| Compound | Symmetry | Case | Method | Scalar surface stress ½ Tr f (positive if tensile) [N/m] |
|---|---|---|---|---|
| orthorhombic RuAs (ruthenium arsenide) | Pnma | (101) surface plane, top layer As, then As and 2 Ru | DFT (r2SCAN) | 3.4 |
| trigonal Al₂Co₂Si | P3̄m1 | (0001) surface plane, top layer Al, then Co | DFT (r2SCAN) | 3.0 |
| CsCl-type MgPd | Pm-3m | (110) surface, ending in MgPd over MgPd | DFT (r2SCAN) | 1.5 |
| MgMnGe | P4/nmm | (100) surface, ending in MgMnGe over MgMnGe | DFT (r2SCAN) | -0.2 |
| orthorhombic K₂MnS₂ | Ibam | (130) surface plane, top layer K, then a half layer of S and KS | r2SCAN+rVV10 | 0.3 |
| SrCa2V2O8 | R-3 | (0001) surface, ending in Ca over 3 O | DFT (r2SCAN) | -0.2 |
| cubic Al₁₈Mg₃Mo₂ | Fd3̄m | (110) surface plane, top layer a half layer of Al, then a half layer of MgMo, 2 Al, 2 Al, a half layer of Al and Mg₂MoAl₄ | DFT (r2SCAN) | 2.0 |
| monoclinic FeS₄V₂ | C2/m | (110) surface plane, top layer S, then V | DFT (r2SCAN) | 0.8 |